DFT results

amorphous InGaZnO4 quenched at 270 K/ps, O atom (neighbours Zn at 1.93 Å (which has 4 O), Zn at 2.09 Å (4 O), In at 2.18 Å (4 O), In at 2.23 Å (6 O); 3.15 Å from the defect) at an O vacancy (charge 0; the missing O was bonded to 2 In and 1 Ga; nearest metals In at 1.7 Å, In at 1.8 Å, Ga at 2.4 Å, Ga at 3.5 Å and In at 3.7 Å) / r2SCAN (remark: such values missed their lab check; a learned potential made the glass; includes a lasting rearrangement of the glass) / ¹⁷O quadrupole coupling C_Q (eQV_zz/h): 2.35 MHz / electric-field-gradient (EFG) asymmetry η: 0.52
In-Ga-O in the amorphous phase (In:Ga at. ratio 1:2), O atom (bonded to 2 In and 1 Ga; 2.82 Å from the defect) at an O vacancy (charge 0; the missing O was bonded to 1 In and 2 Ga; nearest metals Ga at 1.4 Å, Ga at 2.0 Å, In at 2.1 Å, Ga at 3.4 Å and Ga at 3.4 Å) / r2SCAN (remark: such values missed their lab check; a learned potential made the glass) / ¹⁷O quadrupole coupling C_Q (eQV_zz/h): 4.08 MHz / electric-field-gradient (EFG) asymmetry η: 0.25